Simulation summary

formula & space group & system & functional & result \\
\hline
orthorhombic Pb3SeTe2 & No. 71 & +2% biaxial strain in the (001) plane, other dimensions held & PBEsol & total energy per atom referenced to zero strain 8.381 meV per atom; direction-averaged in-plane stress σ_ip (positive for tension) 2.016 GPa \\
Ruddlesden-Popper Sr2TiO4 & - & +3.6% shear strain between [110] and [001] & r2SCAN+D3(BJ)-ATM & total energy per atom referenced to zero strain 3.994 meV per atom; shear stress 2.638 GPa \\
monoclinic Sc3In3Ga2N8 & No. 10 & +2.4% biaxial strain in the (010) plane & r2SCAN+D3(BJ)+SOC & total energy per atom referenced to zero strain 16.65 meV per atom; direction-averaged in-plane stress σ_ip (positive for tension) 9.497 GPa \\
trigonal W4Se5Te3 & No. 156 & +3% uniaxial strain along [1-100] & r2SCAN+rVV10 & total energy per atom referenced to zero strain 10.05 meV per atom; uniaxial tensile stress (negative in compression) 4.684 GPa \\
orthorhombic LiSb3O4Cl2 & No. 38 & +1% biaxial strain in the (100) plane & vdW-DF3-opt2 & total energy per atom referenced to zero strain 1.263 meV per atom; direction-averaged in-plane stress σ_ip (positive for tension) 1.330 GPa \\
Na2Pd3O4 & Immm & +2% uniaxial strain along [001], other dimensions held & optPBE-vdW & total energy per atom referenced to zero strain 1.487 meV per atom; uniaxial tensile stress (negative in compression) 2.144 GPa \\
Cd2Sn2As2BiSb & C2 & -1.2% uniaxial strain along [100] & HSE06 & total energy per atom referenced to zero strain 0.841 meV per atom; uniaxial tensile stress (negative in compression) -0.721 GPa \\
monoclinic MoTiSiGe3 & No. 5 & -2.25% biaxial strain in the (010) plane & PET-MAD-S 1.6 (machine-learned potential) & total energy per atom referenced to zero strain 19.05 meV per atom; direction-averaged in-plane stress σ_ip (positive for tension) -9.460 GPa \\